[r2SCAN+rVV10] octafluorocyclobutane adsorbed on bare Ru(0001), coverage 0.99 per nm², intact: min. nonbonded d(F···Ru), F in adsorbate, Ru in surface = 3.05 angstrom